With DFT-PBEsol, we obtain for tetragonal SrAgAs [I4_1md] (remark: without LO-TO splitting) a highest optical phonon frequency at Γ of 199 cm^-1.